## ordered HgSe0.8S0.2 (R3m)
r2SCAN+rVV10 results
K_0: 55 GPa